r²SCAN run on LiAuHg₄In₂S₈ (Pm) (remark: doubtful: the cell and its end members may not have kept one structure) finished: enthalpy of mixing ΔH_mix from the Pmn21 end members LiHg₂InS₄ and AuHg₂InS₄ = 0.811 meV atom⁻¹